Compound  Space group  Case  Theory  Remark  Result
additional tungsten atom in the amorphous Zr2Al2O7 matrix  -  charge state +4, EF at midgap, averaged over the lowest-energy site of each cell  PBEsol on r2SCAN geometries  not checked against measurements; a learned potential made the glass  solution energy with respect to elemental bulk W 1.88 eV; insertion energy relative to an isolated W atom -7.27 eV
beta-Si3N4  P63/m  P on Si's site next to interstitial O, net spin 0 μB at charge +1 and 1 μB at charge 0, in a metastable form at charge +1  DD-r2SCAN  it has rearranged away from the named sites; the pair isn't bound at some charges  charge-state transition level (+1/0) referenced to the VBM 0.73 eV; charge-state transition level (+1/0) under the CBM 6.22 eV
magnesium oxide  -  Ni substituting for Mg, most stable configuration of each charge state  DD-r2SCAN  not checked against measurements  Ω_rel for q = +1 with EF at the valence-band maximum -1.9 Å^3; relaxation volume at charge +1, Fermi level at the bottom of the conduction band 8.5 Å^3
gaseous TaEtCl  -  name: chloro(ethyl)tantalum  G0W0@ωB97X-D3(BJ)//ωB97X-D3(BJ)  not checked against measurements; a ground state's spin is unsure  binding energy of occupied level 13, counted from the highest, with levels of like energy grouped 24.6 eV
amorphous InGaZnO_x (In/Ga/Zn molar ratio 1/1/2)  -  H atom (of a hydroxyl; nearest O at 1.001 and 1.67 Å; its O has Zn at 1.90 Å (which has 4 O), Zn at 2.03 Å (4 O), Zn at 2.19 Å (4 O)) at interstitial H (charge -1; as a hydroxyl; nearest metals Zn at 2.4 Å, Zn at 2.5 Å, Zn at 2.6 Å, Zn at 2.7 Å and In at 2.8 Å)  r2SCAN meta-GGA  such values missed their lab check, which had only other elements; a learned potential made the glass; it may ionize in a larger cell; metals trap two of the electrons, and in HSE06 such forms are almost never as stable as charge +1  C_Q (e²qQ/h) of ²H 0.190 MHz; EFG asymmetry parameter η 0.08
hexagonal Ta2AlC  P63/mmc, #194  interstitial vanadium diffusion  optB86b-vdW on r2SCAN geometries  -  local magnetic moment on V in the transition state 0 μ_B
amorphous InGaZnO_x (In/Ga/Zn molar ratio 2/3/1)  -  O atom (bonded to 1 In and 2 Ga; 3.46 Å from the defect) at an O vacancy (charge +2; the missing O was bonded to 1 In and 2 Ga; nearest metals In at 2.0 Å, Ga at 2.3 Å, Ga at 2.5 Å, Ga at 3.5 Å and Ga at 3.7 Å)  HSE06 on r2SCAN geometries  such values missed their lab check; a learned potential made the glass; includes a lasting rearrangement of the glass  ¹⁷O NMR quadrupolar coupling parameter C_Q 4.68 MHz
single Rh atom on freestanding pristine monolayer 1T-PtSe2  -  -  RPBE on r2SCAN+rVV10 geometries  the same calculation in r2SCAN+rVV10 missed its lab check; may not be converged; at its deepest site the atom has taken the place of one Pt, which it pushed off  binding strength at the deepest site, measured from the isolated atom (positive if bound) 2.81 eV
reactant complex (RC) for the ligand-exchange reaction BBr(CH2CH3)2 + Zn(C2H5)2 → B(CH2CH3)3 + Zn(C2H5)Br in the gas phase  -  singlet state  r2SCAN-D4//ωB97X-D3(BJ)  not checked against measurements  enthalpy change from the free reactants at 298 K -22.4 kJ/mol
an SnS-type monolayer of PbSnSeTe (Sn and Se above, Pb and Te below)  -  second-lowest form kept from a search in a 2×2 cell, on the polar form's lattice, space group Cmm2  r2SCAN+rVV10  not checked against measurements; only roughly relaxed, and may have returned to the polar or another known form  energy relative to the polar phase 1.00 meV per 4-atom cell; magnitude of ΔV across it 0.39 V; thickness measured from the bottom atomic plane to the top atomic plane 2.92 angstrom
inward diffusive transport of nitrogen at the stepped (10-15)-oriented Ru surface  -  N areal density 1.0 nm⁻², from the energetically preferred site in the top 2.15 Å to that 2.15–4.3 Å below the surface  r2SCAN+rVV10 on rescaled rev-vdW-DF2 geometries  not checked against measurements; not the effective barrier, as the route passes a lower minimum that would trap the atom  saddle-point energy relative to the initial site, ZPE not included 2.54 eV
the aqueous cleavage of the In-O bond of In(OH)2(H2O)-OGa(OH)2(H2O) (a cluster model of an oxide of In, Ga, Zn or Sn, such as IGZO or ITO) by oxalic acid  -  3 further explicit waters, etchant at 1 mol/L, a path on which the metal first binds the new group  ωB97M-V/SMD//B3LYP-D4  this method missed its lab check; includes the metal's uptake of water; the metal may hold too few waters; forms with a further bridge, which can be much lower, were left out  ΔGRC relative to isolated reactants (T = 25 °C) -71.3 kJ/mol; activation free energy ΔG‡ from the isolated reactants to TS1 at 25 °C (H transfer with formation of the In-O bond) -12.3 kJ/mol; Gibbs free energy of the first intermediate (bond intact, new non-water ligand on the metal) relative to the separated reactants at 25 °C -97.1 kJ/mol; Gibbs free energy change ΔG on going from the separated reactants to the second TS (In–O bond formation) at 25 °C -59.8 kJ/mol; G(TS3, In-O breaking) − ΣG(isolated reactants) at 25 °C -62.8 kJ/mol
hydroxylated (111) surface of bixbyite In2O3 with a bridging OH density of 3.4 nm⁻²  -  band of the Hf-O stretch of O bonded to Hf and three In (mixed with the symmetric In-O stretch of O bonded to Hf and three In; one mode per cell) at the reacting site after the step O-H* + HfCl4 → O-HfCl3* + HCl, simulation cell of 1.8 nm²  r2SCAN+rVV10  such values missed their lab check in r2SCAN+rVV10; the product may have lower forms  harmonic vibrational wavenumber ν̃ 694 cm⁻¹; harmonic frequency of the deuterated isotopologue (D replacing H) 703 cm⁻¹
trigonal Ni2Al3  P-3m1, #164  Au substituting for Al, lowest-energy inequivalent site, rich limits bounded by the elemental phases or spontaneous vacancy formation, competing compounds not considered  r2SCAN meta-GGA  not checked against measurements  Au impurity formation energy in the Ni-rich limit, referenced to bulk Au 0.12 eV; Au impurity formation energy in the Al-rich limit, referenced to bulk Au 1.19 eV
Ge_2O≡Ge dangling bond near the Ge(001)/HfO2 interface  -  0.4 Å into the Ge from interface 2, the lower (001) face of Ge against HfO2, total charge 0, reaction: among the atoms of Ge-H + HF, a step that breaks Ge-H, O-Hf, Hf-O, O-H and Hf-F and forms Ge-F, Hf-O and H-H  HSE06 hybrid DFT  one path at one site in one model; a more direct path may be much lower; an end point may not be fully relaxed; may include a change elsewhere in the stack; more than one step, with one saddle converged; not checked against measurements  activation energy for the reverse reaction, Ea,r 0.26 eV
m-zirconia  -  Ca-H pair (Ca_Zr–H_i), charge state -1  r2SCAN meta-GGA  -  Bader charge of one O atom 1.4 Å from the defect center -1.37 e; Bader charge of one O atom 1.7 Å from the defect center -1.31 e; Bader charge of one O atom 2.4 Å from the defect center -1.29 e; Bader charge of one O atom 2.6 Å from the defect center -1.35 e; Bader charge of one O atom 2.7 Å from the defect center -1.35 e; Bader charge of one Zr atom 3.0 Å from the defect center 2.64 e
the reaction TiBr* → Ti* + Br* on Al-terminated Al3Ti(110) precovered with 5.7 Al(CH3) per nm²  -  1.4 nm² cell  harmonic transition-state theory on optB88-vdW//rev-vdW-DF2  the same calculation in rev-vdW-DF2 missed its lab check on clean surfaces' barriers; the layer rearranges into a lower form than its reference; an adsorbed state may be short-lived; the layer has a lower arrangement that the search missed; the barrier may be too high, as the path starts above the reactants' lowest state; the saddle has no imaginary mode on a rigid slab; counts from the reactant's rearranged layer; the top may be too high, as its layer is in a higher form than the reactant's; the search may have missed a lower arrangement of the layer  log₁₀(k_−1/s⁻¹), reverse step, per site with θ = 1 for each reacting adsorbate, T = 300 °C 4.8
Mo(110) (clean)  -  band of the antisymmetric Si-F stretch of F bonded to Mo and Si (one mode per cell) at the reacting site before the step F* + SiF3* → SiF4 (earlier: SiF4 dissociates at its bond to F), simulation cell of 1.1 nm²  DFT (PBEsol)  such values missed their lab check in r2SCAN+rVV10  harmonic vibrational wavenumber ν̃ 677 cm⁻¹
interstitial O near the interface of SiO2 on the polar faces of 4H-SiC  -  7.2 Å into the 4H-SiC from interface 1, the Si face, (0001), of 4H-SiC against SiO2, bonded to 1 C + 2 Si at charge +2, bonded to 4 Si at charge -2  HSE06 hybrid DFT  one site in one model; one charge is only metastable; this method missed its lab check; includes rebonding  configuration-coordinate difference ΔQ between the 0 and -1 charge states 7.4 amu^½ Å
an O vacancy near the interface of amorphous Al2O3 on amorphous SiO2  -  6.1 Å into the amorphous SiO2 from interface 1, total charge 0, reaction: among the atoms of Si-Si + HF, a step that breaks F-H and forms Si-H and Si-F  r2SCAN meta-GGA  one path at one site in one model; a more direct path may be much lower; may include a change elsewhere in the stack; not checked against measurements  apparent activation energy relative to the separated neutral site and gas-phase HF -0.18 eV
the reaction HCOOH* → CHOH* + O* on Rh(211) precovered with 1.7 (MeCp) per nm²  -  1.78 nm² cell  harmonic transition-state theory on r2SCAN+rVV10//rev-vdW-DF2  the same calculation in rev-vdW-DF2 missed its lab check on clean surfaces' barriers; the layer has a lower arrangement that the search missed; any barrier to entering the layer is left out; the slab's lower magnetic state isn't used  log10 of the probability of reaction per impinging gas molecule at 300 °C, provided the layer does not block it -1.6
thallium-doped 4H-SiC (P6_3mc) containing 1.3×10²¹ cm⁻³ of substitutional Tl_C (2.78% of that sublattice)  -  charge-neutral periodic doping, hexagonal site bonded to 4 silicon atoms, cell fixed to the undoped r2SCAN lattice, dopant site symmetry 3m, no spin-orbit interaction  LAK on r2SCAN geometries  not checked against measurements; another form is close in energy, and other methods may prefer it  calculated average energy of the third-lowest majority-spin impurity band within the band gap, referenced to the valence band maximum 1.91 eV; calculated bottom of the third-lowest majority-spin impurity band in the gap (above the valence band edge) 1.53 eV; calculated top of the third-lowest majority-spin impurity band in the gap (above the valence band edge) 2.20 eV; occupancy of the 3rd-lowest majority-spin in-gap impurity band 98 %; share on Tl of the third-lowest majority-spin impurity band in the gap 31 %; share on Tl's neighbors of the third-lowest majority-spin impurity band in the gap 25 %
hydrogen substituted for one silicon atom 2.6 Å beneath the silicon-terminated (011) surface of RhSi with the MnP-type structure  -  axes chosen so that b < a < c  rev-vdW-DF2  -  signed vertical distance of H above the clean slab's top atoms -2.42 angstrom; displacement Δr of H from its nominal lattice site 0.70 angstrom; d_min(H–Rh) 1.80 angstrom; Bader charge on H -0.10 e; maximal displacement magnitude among host atoms 1.00 angstrom
monoclinic gallium oxide  -  Be-vacancy pair (Be_Ga–Va_Ga), charge -1, spin 1/2, on the Ga site with 4 O at a mean 1.84 Å and the Ga site with 6 O at a mean 2.00 Å, about C1 symmetry, nucleus: Ga with 5 O at 1.87 to 1.99 Å, part of the defect, 3.3 Å from the atom with the most spin  PBEsol on HSE06 geometries  this charge is never the stable one; the ground state is unsure; the sign means little, as η is near 1  CQ(⁶⁹Ga) 29.3 MHz